Computed values

hcp Ru(10-10) / hcp Ru(10-10) interface with 6.9 N atoms per nm² inserted, layers listed bottom to top, close-packed directions aligned / r2SCAN (remark: an idealized interface) / σ_Bader(N) -7.4 e/nm²
RuAl(110)/N/RuAl(110) sandwich (CsCl-type RuAl, 7.9 N atoms per nm²), layers listed bottom to top, close-packed directions aligned / r2SCAN (remark: an idealized interface; a lower structure may exist) / σ_Bader(N) -14.1 e/nm²